Task: estimate the r²SCAN+rVV10 result for monoclinic In6Se7 (P21/m, No. 11).
Answer: G-modulus 21.5 GPa, Young's modulus (Y) 55.2 GPa, Poisson ratio (ν) 0.28, density ρ 6.16 g/cc, bulk modulus B 41.8 GPa and AU 0.29

Task: estimate the r²SCAN result for monoclinic ScRh3As2 (C2/m, No. 12).
Answer: DOS at EF 0.32 per eV per atom

Task: estimate the r²SCAN+rVV10 result for USbS4 (P2/m).
Answer: hole effective mass at 5° from the normal to the ab plane 0.47 m_e, hole eff. mass (b direction) 3.0 m_e and hole mass 5° off the a-axis 4.0 m_e

Task: estimate the r²SCAN result for rhombohedral RbDyO2 (R-3m, No. 166).
Answer: avg. Bader charge (Rb) 0.81 e, avg. Bader charge (Dy) 2.12 e and avg. Bader charge (O) -1.46 e

Task: estimate the r²SCAN result for orthorhombic Ba2La2O5 (Pnma, No. 62).
Answer: average atomic basin volume of barium from Bader analysis 26.0 Å³, average atomic basin volume of lanthanum from Bader analysis 21.2 Å³ and average atomic basin volume of oxygen from Bader analysis 18.4 Å³

Q: What does r²SCAN give for orthorhombic ScIrGa2 (Cmcm, No. 63)?
A: The Fermi-level density of states g(EF) in the presence of SOC is 0.54 per eV per atom.

Task: estimate the r²SCAN+rVV10 result for orthorhombic C8H6CdCl2N4 (Cmcm, No. 63).
Answer: hole DOS mass mdh 5.8 m_e, effective density of states in the valence band at 300 K 3.5e+20 cm^-3 and energy separation between the two highest valence bands 0.03 eV

Q: What does r²SCAN+rVV10 give for Cs2RbHg2Br7 (I4/mmm)?
A: The energy above the convex hull is 22 meV per atom, the cohesive energy is 2.49 eV per atom, the density ρ is 5.01 g/cc and the formation energy with SOC is -1.295 eV per atom.